V4CAs2 (Pbam)
functional: r2SCAN
average net Bader charge per V atom: 1.08 e
average net Bader charge per C atom: -1.89 e
average net Bader charge per As atom: -1.22 e

ScRu4Ga3 (Pmmm, no. 47)
functional: r2SCAN
average net Bader charge per Sc atom: 1.50 e
average net Bader charge per Ru atom: -0.69 e
average net Bader charge per Ga atom: 0.42 e

HgCrF5 (C2/c, no. 15)
functional: r2SCAN+U
average net Bader charge per Hg atom: 1.42 e
average net Bader charge per Cr atom: 2.09 e
average net Bader charge per F atom: -0.70 e

YHfB4 (P6/mmm, no. 191)
functional: r2SCAN
average net Bader charge per Y atom: 1.51 e
average net Bader charge per Hf atom: 1.79 e
average net Bader charge per B atom: -0.82 e

AgMnCrCl6 (P-31c, no. 163)
functional: r2SCAN+U
average net Bader charge per Ag atom: 0.69 e
average net Bader charge per Mn atom: 1.46 e
average net Bader charge per Cr atom: 1.66 e
average net Bader charge per Cl atom: -0.63 e

CsRu(NH3)6(ClO4)2Cl2 (R-3)
functional: r2SCAN+rVV10
average net Bader charge per Cs atom: 0.92 e
average net Bader charge per Ru atom: 1.41 e
average net Bader charge per O atom: -1.07 e
average net Bader charge per N atom: -1.14 e
average net Bader charge per H atom: 0.44 e
average net Bader charge per Cl atom: 1.28 e

CeCoPH (P4/nmm, no. 129)
functional: r2SCAN
average net Bader charge per Ce atom: 1.63 e
average net Bader charge per Co atom: 0.04 e
average net Bader charge per P atom: -1.00 e
average net Bader charge per H atom: -0.66 e

ScHf2Co3 (P4/mmm, no. 123)
functional: r2SCAN
average net Bader charge per Sc atom: 1.47 e
average net Bader charge per Hf atom: 1.37 e
average net Bader charge per Co atom: -1.41 e

Li2NiRh2O6 (C2/m, no. 12)
functional: r2SCAN+U
average net Bader charge per Li atom: 0.91 e
average net Bader charge per Ni atom: 1.36 e
average net Bader charge per Rh atom: 1.52 e
average net Bader charge per O atom: -1.04 e

SnIrS3 (P21/m, no. 11)
functional: r2SCAN+rVV10
average net Bader charge per Sn atom: 1.24 e
average net Bader charge per Ir atom: 0.58 e
average net Bader charge per S atom: -0.61 e

La2YS3 (I4/mmm, no. 139)
functional: r2SCAN
average net Bader charge per La atom: 1.54 e
average net Bader charge per Y atom: 1.79 e
average net Bader charge per S atom: -1.62 e

Rb7O2Cl3 (I4/mmm, no. 139)
functional: r2SCAN+rVV10
average net Bader charge per Rb atom: 0.81 e
average net Bader charge per O atom: -1.51 e
average net Bader charge per Cl atom: -0.87 e

Hf5TaFe4 (P4/mmm, no. 123)
functional: r2SCAN
average net Bader charge per Hf atom: 1.19 e
average net Bader charge per Ta atom: -0.75 e
average net Bader charge per Fe atom: -1.30 e

La4NiSn8 (Pmm2, no. 25)
functional: r2SCAN
average net Bader charge per La atom: 1.41 e
average net Bader charge per Ni atom: -0.61 e
average net Bader charge per Sn atom: -0.63 e

Y3IrAg2 (Cmmm, no. 65)
functional: r2SCAN
average net Bader charge per Y atom: 1.63 e
average net Bader charge per Ir atom: -2.25 e
average net Bader charge per Ag atom: -1.32 e

Sc2CuGa3 (Pmm2)
functional: r2SCAN
average net Bader charge per Sc atom: 1.49 e
average net Bader charge per Cu atom: -0.73 e
average net Bader charge per Ga atom: -0.75 e

Ba2Sr3InAl5 (P-6m2, no. 187)
functional: r2SCAN
average net Bader charge per Ba atom: 1.04 e
average net Bader charge per Sr atom: 1.24 e
average net Bader charge per In atom: -2.12 e
average net Bader charge per Al atom: -0.74 e

Sc4RuGa3 (Pmm2, no. 25)
functional: r2SCAN
average net Bader charge per Sc atom: 1.46 e
average net Bader charge per Ru atom: -1.96 e
average net Bader charge per Ga atom: -1.29 e

La2Rh3ZnAs4 (P-4m2, no. 115)
functional: r2SCAN
average net Bader charge per La atom: 1.59 e
average net Bader charge per Rh atom: -0.57 e
average net Bader charge per Zn atom: 0.40 e
average net Bader charge per As atom: -0.47 e

CaSnS3 (R-3)
functional: r2SCAN
average net Bader charge per Ca atom: 1.54 e
average net Bader charge per Sn atom: 1.74 e
average net Bader charge per S atom: -1.09 e

Sc3Rh2PdSn3 (P-62m, no. 189)
functional: r2SCAN
average net Bader charge per Sc atom: 1.57 e
average net Bader charge per Rh atom: -1.49 e
average net Bader charge per Pd atom: -1.09 e
average net Bader charge per Sn atom: -0.22 e

Y2TiPt2In3 (Amm2, no. 38)
functional: r2SCAN
average net Bader charge per Y atom: 1.66 e
average net Bader charge per Ti atom: 1.44 e
average net Bader charge per Pt atom: -1.82 e
average net Bader charge per In atom: -0.37 e

La3NiRh2InSn2 (Amm2, no. 38)
functional: r2SCAN
average net Bader charge per La atom: 1.39 e
average net Bader charge per Ni atom: -0.69 e
average net Bader charge per Rh atom: -1.29 e
average net Bader charge per In atom: -0.21 e
average net Bader charge per Sn atom: -0.35 e

CrAg8 (I4/mmm)
functional: r2SCAN
average net Bader charge per Cr atom: 0.75 e
average net Bader charge per Ag atom: -0.09 e

Hg3UTe2Cl6 (P21/c, no. 14)
functional: r2SCAN+rVV10
average net Bader charge per Hg atom: 0.38 e
average net Bader charge per U atom: 2.40 e
average net Bader charge per Te atom: 0.21 e
average net Bader charge per Cl atom: -0.66 e

SrAc2PtO6 (P21/c, no. 14)
functional: r2SCAN
average net Bader charge per Sr atom: 1.55 e
average net Bader charge per Pt atom: 1.56 e
average net Bader charge per Ac atom: 2.26 e
average net Bader charge per O atom: -1.27 e

Rh2SbO6 (P42/mnm, no. 136)
functional: r2SCAN
average net Bader charge per Rh atom: 1.62 e
average net Bader charge per Sb atom: 3.05 e
average net Bader charge per O atom: -1.05 e

Fe2Rh5Ir2 (P-1)
functional: r2SCAN
average net Bader charge per Fe atom: 0.74 e
average net Bader charge per Rh atom: -0.14 e
average net Bader charge per Ir atom: -0.40 e

RbTaOBr4 (C2, no. 5)
functional: r2SCAN+rVV10
average net Bader charge per Rb atom: 0.84 e
average net Bader charge per Ta atom: 2.60 e
average net Bader charge per O atom: -1.16 e
average net Bader charge per Br atom: -0.57 e

EuPaP2 (R-3m, no. 166)
functional: r2SCAN
average net Bader charge per Eu atom: 1.40 e
average net Bader charge per Pa atom: 1.91 e
average net Bader charge per P atom: -1.65 e

Ba2Pt4CuSn3 (P-4m2, no. 115)
functional: r2SCAN
average net Bader charge per Ba atom: 1.32 e
average net Bader charge per Pt atom: -1.11 e
average net Bader charge per Cu atom: 0.13 e
average net Bader charge per Sn atom: 0.55 e

Li8Pr7Ge10 (Cmmm, no. 65)
functional: r2SCAN
average net Bader charge per Li atom: 0.84 e
average net Bader charge per Pr atom: 1.41 e
average net Bader charge per Ge atom: -1.66 e